Computed values

r²SCAN predicts that PtCuGa (C2/m) has a width of hyperbolic range of 0.00 eV and a mean interband ε2 from 800 to 2500 nm of 38.

r²SCAN predicts that the scandium platinum aluminum sulfide Sc2PtAlS (P4/nmm) has a width of hyperbolic range of 0.09 eV and a mean interband ε2 from 800 to 2500 nm of 26.

r²SCAN predicts that Rh4PdGa3 intermetallic (P4/mmm) has a width of hyperbolic range of 0.00 eV and a mean interband ε2 from 800 to 2500 nm of 36.

r²SCAN predicts that La3AgGa3Ge2 (P-62m) has a width of hyperbolic range of 0.00 eV and a mean interband ε2 from 800 to 2500 nm of 41.